{"formula": "hydroxylated α-cristobalite SiO2(101) (single silanols, 4.9 OH/nm²)", "case": "band of the bend of CH bonded to two C and Ru (mixed with the Si-O stretch of OH bonded to Ru and Si; the 5th highest in wavenumber of 5 such; 6 modes per cell) at the reacting site before the step O-Ru(C5H5)* + H2O + H2O → O-Ru(OH)* + CpH + H2O (earlier: RuCp2 binds at O-H and loses Cp as CpH), 1.6 nm² cell", "xc": "r²SCAN+rVV10", "remark": "such values missed their lab check in r2SCAN+rVV10", "ω_harm (lowest mode of the band) [cm^-1]": 818, "ν̃_harm of the band's highest-wavenumber component [cm^-1]": 903}